| formula | symmetry | system | method | reciprocal of the direction-averaged inverse hole effective mass [m_0] |
|---|---|---|---|---|
| orthorhombic SiP2 | Pbam | ultrathin sheet, 2-layer | r2SCAN+D3(BJ) | 1.225 |
| 3R-MoS2 | R3m | ultrathin sheet, 3-layer | non-SCC DFTB+LJ (tight binding) | 0.624 |